Simulation summary

reactant complex of the gas-phase reaction Mo(cyclo[CH2CHCHCHCHCHCH])(CO)2 + Si(OH)(CH3)(OSiH3)2 → MoH(cyclo[CH2CHCHCHCHCHCH])(OSi(CH3)(OSiH3)2)(CO)2, singlet; second reactant: a molecular model of a silanol beside a methyl; surface modeled: a low-k organosilicate by PBE0-D3(BJ)//ωB97X-D3(BJ) (remark: not checked against measurements) → enthalpy at 298 K with respect to the infinitely separated reactants -138.5 kJ/mol
product complex for the gas-phase ligand-exchange reaction WO(CH<sub>3</sub>)<sub>2</sub>F<sub>2</sub> + Al(CH<sub>3</sub>)<sub>3</sub> → WO(CH<sub>3</sub>)<sub>3</sub>F + Al(CH<sub>3</sub>)<sub>2</sub>F, singlet by PBE0-D3(BJ)//ωB97X-D3(BJ) (ωB97X-V for some structures) (remark: not checked against measurements) → enthalpy at 298 K with respect to the infinitely separated reactants -166.2 kJ/mol
pre-reaction complex of the gas-phase silylation YCl<sub>3</sub> + SiH<sub>2</sub>Cl<sub>2</sub> → Y(SiHCl<sub>2</sub>)Cl<sub>2</sub> + HCl, singlet by PBE0-D3(BJ)//ωB97X-D3(BJ) (remark: not checked against measurements) → enthalpy at 298 K with respect to the infinitely separated reactants -60.8 kJ/mol
the reactant complex of the gas-phase protolysis TiCp(OH)Cl2 + H2O → TiCp(OH)2Cl + HCl, singlet by r2SCAN-D4//ωB97X-D3(BJ) (remark: not checked against measurements) → enthalpy at 298 K with respect to the infinitely separated reactants -35.2 kJ/mol
the product complex of the gas-phase ligand exchange MoO2I2 + Al(N(CH3)2)3 → MoO2(N(CH3)2)I + Al(N(CH3)2)2I, singlet by r2SCAN-D4//ωB97X-D3(BJ) (remark: not checked against measurements) → enthalpy at 298 K with respect to the infinitely separated reactants -215.7 kJ/mol
reactant adduct in the vapor-phase ligand-exchange step TaHCl<sub>4</sub> + BH<sub>3</sub> → TaH<sub>2</sub>Cl<sub>3</sub> + BH<sub>2</sub>Cl, singlet by PBE0-D3(BJ)//ωB97X-D3(BJ) (remark: not checked against measurements) → enthalpy at 298 K with respect to the infinitely separated reactants -151.1 kJ/mol
the reactant complex of the gas-phase oxidative addition Mo(C6H6)(CO)2 + Si2H6 → Mo(C6H6)(SiH3)2(CO)2, singlet by PBE0-D3(BJ)//ωB97X-D3(BJ) (remark: not checked against measurements) → enthalpy at 298 K with respect to the infinitely separated reactants -144.0 kJ/mol
entrance-channel complex of the gas-phase RhClI<sub>2</sub> + HI → RhI<sub>3</sub> + HCl protolysis, singlet by PW6B95-D3(BJ)//ωB97X-D3(BJ) (remark: not checked against measurements; a ground state's spin is unsure) → enthalpy at 298 K with respect to the infinitely separated reactants -47.8 kJ/mol
product complex of the gas-phase ligand exchange Rh(hfac)(CO)2 + BH3 → RhH(CO)2 + BH2OC(CF3)(CHC(CF3)(O)), singlet; hfac: hexafluoroacetylacetonate by PBE0-D3(BJ)//ωB97X-D3(BJ) (remark: not checked against measurements) → enthalpy at 298 K with respect to the infinitely separated reactants -85.3 kJ/mol
product complex of the gas-phase ligand exchange Al(CH3)F2 + Al(CH3)3 → Al(CH3)2F + Al(CH3)2F, singlet by PBE0-D3(BJ)//ωB97X-D3(BJ) (remark: not checked against measurements) → enthalpy at 298 K with respect to the infinitely separated reactants -194.1 kJ/mol
reactant complex of the gas-phase ligand exchange Rh(Me-amd)(CO)2 + SiH2Cl2 → RhCl(CO)2 + SiH2ClN(C(CH3)(NCH3))(CH3), singlet; Me-amd: N,N'-dimethylacetamidinate by r2SCAN-D4//ωB97X-D3(BJ) (remark: not checked against measurements) → enthalpy at 298 K with respect to the infinitely separated reactants -22.7 kJ/mol
the reactant complex of the gas-phase ligand exchange InH2(CH3) + BH3 → InH3 + BH2CH3, singlet by r2SCAN-D4//ωB97X-D3(BJ) (remark: not checked against measurements) → enthalpy at 298 K with respect to the infinitely separated reactants -153.1 kJ/mol
the reactant complex of the gas-phase ligand exchange WHCl5 + BH3 → WH2Cl4 + BH2Cl, singlet by r2SCAN-D4//ωB97X-D3(BJ) (remark: not checked against measurements) → enthalpy at 298 K with respect to the infinitely separated reactants -42.9 kJ/mol
the reactant complex of the gas-phase oxidative addition Rh(EtCp)(CO) + CH3CH2I → Rh(C2H5)(EtCp)I(CO), singlet by PBE0-D3(BJ)//ωB97X-D3(BJ) (remark: not checked against measurements) → enthalpy at 298 K with respect to the infinitely separated reactants -124.7 kJ/mol
the product complex of the gas-phase ligand exchange Ni(dmap)2 + AlH3 → NiH(dmap) + AlH2(dmap), singlet; dmap: 1-dimethylamino-2-propoxide by ωB97M-V//ωB97X-D3(BJ) (remark: not checked against measurements; spin-contaminated) → enthalpy at 298 K with respect to the infinitely separated reactants -289.2 kJ/mol
reactant complex of the gas-phase protolysis Co(acac)2 + H2O2 → Co(acac)(OOH) + Hacac, quartet; Hacac: acetylacetone (enol), acac: acetylacetonate by PW6B95-D3(BJ)//ωB97X-D3(BJ) (remark: not checked against measurements) → enthalpy at 298 K with respect to the infinitely separated reactants -35.0 kJ/mol
ligand-exchange intermediate for AlF<sub>3</sub>(g) + In(CH<sub>3</sub>)<sub>3</sub>(g) → Al(CH<sub>3</sub>)F<sub>2</sub>(g) + In(CH<sub>3</sub>)<sub>2</sub>F(g), singlet, with both the old and the new bonds by ωB97M-V//ωB97X-D3(BJ) (remark: not checked against measurements) → enthalpy at 298 K with respect to the infinitely separated reactants -131.2 kJ/mol
reactant adduct in the vapor-phase ligand-exchange step RhH<sub>2</sub>Cl + AlH<sub>3</sub> → RhH<sub>3</sub> + AlH<sub>2</sub>Cl, singlet by PBE0-D3(BJ)//ωB97X-D3(BJ) (remark: not checked against measurements) → enthalpy at 298 K with respect to the infinitely separated reactants -221.4 kJ/mol
gas-phase ligand-exchange intermediate for VCl<sub>4</sub> + Al(N(CH<sub>3</sub>)<sub>2</sub>)3 → V(N(CH<sub>3</sub>)<sub>2</sub>)Cl<sub>3</sub> + Al(N(CH<sub>3</sub>)<sub>2</sub>)2Cl, doublet, with both the old and the new bonds, off the path by ωB97M-V//ωB97X-D3(BJ) (remark: not checked against measurements) → enthalpy at 298 K with respect to the infinitely separated reactants -140.1 kJ/mol
reactant complex of the gas-phase insertion WH2Cp2 + SiHCl → WH(SiH2Cl)Cp2, singlet by PBE0-D3(BJ)//ωB97X-D3(BJ) (remark: not checked against measurements) → enthalpy at 298 K with respect to the infinitely separated reactants -99.8 kJ/mol
the product complex of the gas-phase ligand exchange CoCl2 + Zn(C2H5)2 → Co(C2H5)Cl + Zn(C2H5)Cl, quartet by ωB97M-V//ωB97X-D3(BJ) (remark: not checked against measurements) → enthalpy at 298 K with respect to the infinitely separated reactants -115.5 kJ/mol
the reactant complex of the gas-phase protolysis MoCl2F3 + HF → MoClF4 + HCl, doublet by PBE0-D3(BJ)//ωB97X-D3(BJ) (remark: not checked against measurements) → enthalpy at 298 K with respect to the infinitely separated reactants -30.2 kJ/mol
reactant-side complex (gas-phase oxidative addition, Pt(CH<sub>3</sub>)<sub>2</sub>(CO) + H<sub>2</sub>O → PtH(CH<sub>3</sub>)<sub>2</sub>(OH)(CO)), singlet by PW6B95-D3(BJ)//ωB97X-D3(BJ) (remark: not checked against measurements) → enthalpy at 298 K with respect to the infinitely separated reactants -54.9 kJ/mol
the reactant complex of the gas-phase protolysis ScBr3 + HN(CH3)2 → Sc(N(CH3)2)Br2 + HBr, singlet by PBE0-D3(BJ)//ωB97X-D3(BJ) (remark: not checked against measurements) → enthalpy at 298 K with respect to the infinitely separated reactants -176.5 kJ/mol
reactant adduct in the vapor-phase ligand-exchange step Sc(C<sub>2</sub>H<sub>5</sub>)<sub>2</sub>Cl + Zn(C<sub>2</sub>H<sub>5</sub>)<sub>2</sub> → Sc(C<sub>2</sub>H<sub>5</sub>)<sub>3</sub> + Zn(C<sub>2</sub>H<sub>5</sub>)Cl, singlet by ωB97M-V//ωB97X-D3(BJ) (remark: not checked against measurements) → enthalpy at 298 K with respect to the infinitely separated reactants -103.7 kJ/mol
ligand-exchange intermediate for WO<sub>2</sub>Cl<sub>2</sub>(g) + BBr<sub>3</sub>(g) → WO<sub>2</sub>BrCl(g) + BBr<sub>2</sub>Cl(g), singlet, whose only reacting bonds are the old W-Cl and the new W-Br, off the path by PW6B95-D3(BJ)//ωB97X-D3(BJ) (remark: not checked against measurements) → enthalpy at 298 K with respect to the infinitely separated reactants -108.1 kJ/mol
product complex of the gas-phase silylation Pt(acac)2 + SiHCl3 → Pt(SiCl3)(acac) + Hacac, singlet; Hacac: acetylacetone (enol), acac: acetylacetonate by PBE0-D3(BJ)//ωB97X-D3(BJ) (remark: not checked against measurements) → enthalpy at 298 K with respect to the infinitely separated reactants -91.0 kJ/mol
the reactant complex of the gas-phase protolysis WCl3F2 + HF → WCl2F3 + HCl, doublet by ωB97M-V//ωB97X-D3(BJ) (remark: not checked against measurements; strong spin-orbit coupling is left out) → enthalpy at 298 K with respect to the infinitely separated reactants -49.1 kJ/mol
reactant adduct in the vapor-phase ligand-exchange step Sc(CH<sub>3</sub>)<sub>2</sub>Br + Al(CH<sub>3</sub>)<sub>3</sub> → Sc(CH<sub>3</sub>)<sub>3</sub> + Al(CH<sub>3</sub>)<sub>2</sub>Br, singlet by r2SCAN-D4//ωB97X-D3(BJ) (remark: not checked against measurements) → enthalpy at 298 K with respect to the infinitely separated reactants -182.6 kJ/mol
reactant adduct in the vapor-phase ligand-exchange step TaH<sub>2</sub>Br<sub>3</sub> + BH<sub>3</sub> → TaH<sub>3</sub>Br<sub>2</sub> + BH<sub>2</sub>Br, singlet by PW6B95-D3(BJ)//ωB97X-D3(BJ) (remark: not checked against measurements) → enthalpy at 298 K with respect to the infinitely separated reactants -171.3 kJ/mol
ligand-exchange intermediate for CrO<sub>2</sub>Cl<sub>2</sub>(g) + AlH(CH<sub>3</sub>)<sub>2</sub>(g) → CrH(O)<sub>2</sub>Cl(g) + Al(CH<sub>3</sub>)<sub>2</sub>Cl(g), singlet, with both the old and the new bonds by r2SCAN-D4//ωB97X-D3(BJ) (remark: not checked against measurements) → enthalpy at 298 K with respect to the infinitely separated reactants -98.0 kJ/mol
product complex of the gas-phase silylation YCp3 + SiH4 → Y(SiH3)Cp2 + CpH, singlet by ωB97M-V//ωB97X-D3(BJ) (remark: not checked against measurements) → enthalpy at 298 K with respect to the infinitely separated reactants 102.3 kJ/mol